Calculated properties

| formula | case | theory | remark | vertical level above valence band of Ge (charge +1 to +2) [eV] | relaxation energy after the vertical transition (charge +1 to +2) [eV] | mass-weighted displacement ΔQ between the charge states (+2/+1) [amu^½ Å] |
|---|---|---|---|---|---|---|
| interstitial O near the Ge(001)/HfO₂ interface | 1.1 Å into the Ge from interface 1, the upper (001) face of Ge against HfO2, bonded to 2 Ge at charge +2, bonded to 1 Ge + 1 Hf at charge -2 | HSE06 | one site in one model; one charge is only metastable; includes a wider rearrangement of the stack; not converged with the cell's size; this method missed its lab check; includes rebonding | -0.20 | 0.97 | 19.4 |